compound & case & theory & modification-induced vacuum level shift, measured against the potential deep inside the slab [eV] \\
\hline
initially bare α-Al2O3(1-102), after replacing 0.8 O per nm² by 2 Cl each & 1.22 nm² cell & HSE06//r2SCAN+rVV10 & 0.87 \\